Computed values

PdAsS in P213, Te substituting for S, 1 in 8 / r2SCAN+SOC / average DOS within approximately ±0.4 eV of the Fermi level: 0.408 states/eV per atom
Nb3Cu in P4/nmm, neutral Cu vacancy, 32-atom cell / HSE06 / average DOS within approximately ±0.4 eV of the Fermi level: 0.726 states/eV per atom
Sc$_4$In$_2$O in I4/mmm, neutral Sc antisite on the In site (Sc$_{In}$), 35 atoms/cell / PBEsol / average DOS within approximately ±0.4 eV of the Fermi level: 0.716 states/eV per atom
Rh$_3$NiB$_2$ in C2/m / PBEsol / average DOS within approximately ±0.4 eV of the Fermi level: 0.643 states/eV per atom
Pd7Cu2 in P-31m, Zn substituting for Cu, 16.7% Zn / r2SCAN+D3(BJ)-ATM / average DOS within approximately ±0.4 eV of the Fermi level: 1.085 states/eV per atom
Sc$_9$Al$_3$O$_2$ in P$\bar{3}$m1, Co at the Al position (Co$_{Al}$) (site 1 of 2), 16.7% Co doping / r²SCAN / average DOS within approximately ±0.4 eV of the Fermi level: 0.706 states/eV per atom / degree of spin polarisation around E$_F$: 19.28 % / total magnetic moment per cell: 4.168 μB / maximum atom-resolved spin moment: 1.948 μB
Hf3VN4 in Pm-3m / HSE06 (remark: not the ground state) / average DOS within approximately ±0.4 eV of the Fermi level: 0.153 states/eV per atom / degree of spin polarisation around E$_F$: -9.44 % / maximum atom-resolved spin moment: 2.036 μB
Co3Pd2 in P-6m2 / PBEsol / average DOS within approximately ±0.4 eV of the Fermi level: 1.078 states/eV per atom / degree of spin polarisation around E$_F$: -55.98 % / Hill-averaged shear modulus G$_H$: 82.77 GPa / polycrystalline Young's modulus (Hill): 220.4 GPa / elastic constant C$_{11}$: 349.8 GPa / elastic constant C$_{12}$: 166.3 GPa
Zr4AsN2S in P-6m2, neutral S interstitial, 32-atom cell / HISS / average DOS within approximately ±0.4 eV of the Fermi level: 0.325 states/eV per atom
LaCo$_2$SiP in I4mm / HSE06 / average DOS within approximately ±0.4 eV of the Fermi level: 0.362 states/eV per atom / degree of spin polarisation around E$_F$: -10.30 % / maximum atom-resolved spin moment: 1.183 μB
Ba3CaAu in Pm-3m, neutral Ca vacancy, 35-atom cell / PBEsol / average DOS within approximately ±0.4 eV of the Fermi level: 1.169 states/eV per atom
Ti$_5$Pd$_3$ in P4/mmm, neutral Pd antisite on the Ti site (Pd$_{Ti}$) (site 2 of 3), 32 atoms/cell / HSE06 / average DOS within approximately ±0.4 eV of the Fermi level: 0.723 states/eV per atom
NbIr in P4/mmm, Ge at the Ir position (Ge$_{Ir}$), 1 out of 16 / r²SCAN / average DOS within approximately ±0.4 eV of the Fermi level: 0.728 states/eV per atom
TaIr in Pmma, Nb at the Ta position (Nb$_{Ta}$) (site 2 of 2), 16.7% Nb doping / optB88-vdW / average DOS within approximately ±0.4 eV of the Fermi level: 0.782 states/eV per atom
CoNiAl$_{12}$ in P$\bar{1}$ / BLYP / average DOS within approximately ±0.4 eV of the Fermi level: 0.394 states/eV per atom
PdPt3Au2Zn2 in I4mm / PBEsol / average DOS within approximately ±0.4 eV of the Fermi level: 0.409 states/eV per atom / alloy formation enthalpy from the P4/mmm parent compounds Pd$_2$AuZn and Pt$_2$AuZn: -0.913 meV per atom